DFT results

Compound & Space group & Method & Result \\
\hline
SeI$_{2}$Cl$_{6}$ & C2/c, no. 15 & r2SCAN+rVV10 & formation energy per atom -0.34 eV per atom \\
Cr3P & Pm-3n & DFT (r2SCAN) & electronic DOS at the Fermi energy 0.65 per eV per atom \\
C$_{22}$H$_{16}$F$_{6}$O$_{2}$S$_{2}$ & P$\bar{1}$, no. 2 & r2SCAN+rVV10 & effective mass of holes at 2° to the b-axis 2.2 m_e; hole mass m$_{h}$ at 21 degrees from [101] 27 m_e \\
Ba$_{3}$Sr$_{3}$Sb$_{2}$N$_{2}$ & P6$_{3}$/mmc, no. 194 & hybrid DFT (HSE06) & calculated bandgap energy 1.34 eV \\
p-dichlorobenzene (C$_{6}$H$_{4}$Cl$_{2}$) & P2$_{1}$/c, no. 14 & r2SCAN+rVV10 & electron effective mass along b 1.4 m_e; effective mass of electrons at an angle of 4° to the crystallographic a axis 2.9 m_e; electron m* at 4° relative to the a–b plane normal 13 m_e \\
LaZr$_{8}$ & I4/mmm, no. 139 & DFT (r2SCAN) & colour parameter L* 82; redness (a*) 1; CIE 1976 b* coordinate 3; chroma in the CIE L*a*b* colour space 3 \\
La$_{5}$Al$_{2}$Bi & I4/mcm, no. 140 & DFT (r2SCAN) & electronic DOS at the Fermi energy 0.84 per eV per atom \\
PbFCl-type PrOCl & P4/nmm & DFT (r2SCAN) & in-plane (ab) electron effective mass 0.46 m_e; effective electron mass in the c direction 0.71 m_e \\
CaZnHf$_{2}$N$_{4}$ & Cmcm, no. 63 & DFT (r2SCAN) & pressure derivative of the band gap -17.4 meV/GPa; calculated derivative of the band gap with respect to ln V 2.97 eV; calculated volume deformation potential of the minimum direct band gap 2.78 eV; bulk modulus −V(∂P/∂V) 171 GPa \\
Sc$_{3}$Ni$_{2}$In & P4/mmm, no. 123 & DFT (r2SCAN) & unsigned quadrupole coupling constant (QCC) of In 146 MHz; highest In NQR frequency 24.4 MHz \\
CaPd$_{2}$Al$_{9}$ & I4$_{1}$/amd, no. 141 & DFT (r2SCAN) & main component V$_{zz}$ of the EFG tensor at Ca -0.53 ×10²¹ V/m²; Ca quadrupolar asymmetry parameter η$_{Q}$ 0.00; unsigned quadrupole coupling constant (QCC) of Ca 0.526 MHz; highest Ca NQR frequency 0.113 MHz; main component V$_{zz}$ of the EFG tensor at Pd 1.78 ×10²¹ V/m²; Pd quadrupolar asymmetry parameter η$_{Q}$ 0.48 \\
CaSc$_{2}$In$_{2}$ & P4/mbm, no. 127 & DFT (r2SCAN) & unsigned quadrupole coupling constant (QCC) of Sc 14.6 MHz; highest Sc NQR frequency 2.90 MHz; main component V$_{zz}$ of the EFG tensor at In -16.2 ×10²¹ V/m²; In quadrupolar asymmetry parameter η$_{Q}$ 0.33; unsigned quadrupole coupling constant (QCC) of In 302 MHz; highest In NQR frequency 49.8 MHz \\